Q: What does HSE06 give for monoclinic Ag2UO2F4 [C2/m, no. 12]?
A: The calculated least direct gap is 3.72 eV, the calculated band gap with spin-orbit coupling is 3.38 eV and the calculated least direct gap with spin-orbit coupling is 3.48 eV.

Q: What does r2SCAN give for CaCu2O3 [Cmmm]?
A: The calculated least direct gap is 1.39 eV.